Simulation summary

With PBEsol on r2SCAN+rVV10 geometries, we obtain for a free-standing (110) film of 6 cation layers cut from rutile (P42/mnm) TiO2 (2×1 cell, bare, doped with 1 Ca for Ti and 1 O vacancy per 38 Å² cell, dopants in the second cation layer) (remark: not checked against measurements; includes a move of the O vacancy to the surface) a solution energy (taking up rock-salt CaO and giving off rutile TiO2) of 1.270 eV per Ca and a change on doping in the vacuum-level step (face near the dopants minus far face) of -0.24 eV.